Computed values

Formula & Case & Theory & Remark & Result \\
\hline
hydroxylated α-cristobalite SiO$_2$(101) (single silanols, 4.9 OH/nm²) & band of the umbrella of CH3 bonded to N (4 modes per cell) at the reacting site after the step O-SiMe3* + ZrCp(NMe2)3 → O-Zr(C5H5)(NMe2)2* + SiMe3(NMe2) (earlier: SiMe3(NMe2) binds at O-H and loses NMe2 as HNMe2), computational cell 1.6 nm² in area & r²SCAN+rVV10 & not checked against measurements; the product may have lower forms & integrated IR absorption intensity per cell, polarised along the surface normal 0.5 km/mol \\
otherwise H-passivated (110) surface of Si & band of the Si-H stretch of SiH bonded to three Si (2 modes per cell) beside the reacting site before the step PH3(g) → PH2* + H* (at two bonded surface atoms (bare Si and bare Si)), computational cell 1.3 nm² in area & r²SCAN+rVV10 & not checked against measurements & integrated IR absorption intensity per cell, polarised along the surface normal 21 km/mol \\
pristine Mo(110) & band of the rock of CH2 bonded to C and Ru (mixed with the rock of CH3 bonded to C; C-C stretch of CH3 bonded to C; the higher in wavenumber of 2 such; one mode per cell) at the reacting site after the step Ru(dmbd)(CO)3 → Ru(dmbd)(CO)2* + CO* (dmbd = 2,3-dimethylbutadiene), computational cell 1.1 nm² in area & PBEsol & not checked against measurements; the product may have lower forms & integrated IR absorption intensity per cell, polarised along the surface normal 0.2 km/mol \\
amorphous HfO2 with 6.7 OH per nm² & band of the bend of OH bonded to two Hf (the 2nd highest in wavenumber of 5 such; one mode per cell) at the reacting site after the step O-H* + O-HfCl3* → (O)2HfCl2* + HCl (earlier: HfCl4 binds at O-H and loses Cl as HCl), 1.2 nm² cell & PBEsol & not checked against measurements; one small patch, and a learned potential made the glass; the product may have lower forms & integrated IR absorption intensity per cell, polarised along the surface normal 1.4 km/mol \\
amorphous Si$_3$N$_4$ slab bearing 4.3 NH$_2$ and 4.3 NH per square nanometer of surface & band of the antisymmetric C-H stretch of CH3 bonded to N (the highest in wavenumber of 3 such; 2 modes per cell) at the reacting site after the step N-H* + Hf(NMe2)4 → N-Hf(NMe2)3* + HNMe2, computational cell 1.2 nm² in area & rev-vdW-DF2 & not checked against measurements; one small patch, and a learned potential made the glass; the product may have lower forms & integrated IR absorption intensity per cell, polarised along the surface normal 0.2 km/mol \\
Ru(0001) surface with a (2×2) overlayer of O in hcp hollows at 0.25 ML coverage & band of the antisymmetric deformation of CH3 bonded to Al and Ru (the lower in wavenumber of 2 such; one mode per cell) at the reacting site after the step AlMe3 → AlMe2* + Me*, computational cell 1.0 nm² in area & PBEsol & not checked against measurements; the product may have lower forms & integrated IR absorption intensity per cell, polarised along the surface normal 0.1 km/mol \\
amorphous InGaZnO4 with 6.9 OH per nm² & band of the rock of CH3 bonded to Ga (2 modes per cell) at the reacting site after the step O-GaMe2* + H2O → O-GaMe(OH)* + CH4 (earlier: GaMe3 binds at O-H and loses Me as CH4), 1.2 nm² cell & PBEsol & not checked against measurements; one small patch, and a learned potential made the glass; the product may have lower forms; rough, from few k-points & absolute IR intensity A per cell (E ∥ surface, both directions summed) 63 km/mol \\